{"compound": "gaseous Zr(MeCp)(OMe)", "system": "name: methoxo(methylcyclopentadienyl)zirconium", "method": "binary-encounter-Bethe (BEB) theory on G0W0 levels//ωB97X-D3(BJ)", "remark": "not checked against measurements", "Maxwellian electron-impact ionization rate coefficient at Te = 2 eV [m³/s]": 3.1e-15, "Maxwellian electron-impact ionization rate coefficient at Te = 3 eV [m³/s]": 1.4e-14, "Maxwellian electron-impact ionization rate coefficient at Te = 5 eV [m³/s]": 5.7e-14, "Maxwellian electron-impact ionization rate coefficient at Te = 10 eV [m³/s]": 2.2e-13}